r²SCAN predicts that an ordered substitutional alloy with In occupying 1/8 of the Al sites in AlN (aluminum nitride) (P63mc, No. 186) (wurtzite structure, neutral Al7InN8 cell of symmetry P3m1, in tension along [0001], other stresses relaxed) has an interatomic distance of the most elongated Al-N neighbor pair at 0% strain in tension of 1.934 angstrom, an interatomic distance of the most elongated Al-N neighbor pair at 1% strain in tension of 1.946 angstrom, an interatomic distance of the most elongated Al-N neighbor pair at 2.5% strain in tension of 1.965 angstrom, an interatomic distance of the most elongated Al-N neighbor pair at 5% strain in tension of 2.005 angstrom, an interatomic distance of the most elongated Al-N neighbor pair at 7.5% strain in tension of 2.057 angstrom and an interatomic distance of the most elongated Al-N neighbor pair at 10% strain in tension of 2.132 angstrom.